DFT results

HSE06 predicts that the Sc–Be complex (Sc<sub>Al</sub>–Be<sub>Al</sub>) in AlN (charge +1, spin 1, about C1 symmetry, nucleus: N with 3 Al at 1.89 Å, with the most spin) has an isotropic part of the nitrogen-14 hyperfine tensor of 10.7 MHz, a nitrogen-14 anisotropic hyperfine parameter (A∥ − a)/2 of 17.7 MHz, a ¹⁴N NQCC of 5.77 MHz, an EFG asymmetry parameter η of 0.01, an atomic spin population (Voronoi partitioning) of 0.766 electrons and a PAW-sphere s spin population of the atom of 0.017 electrons.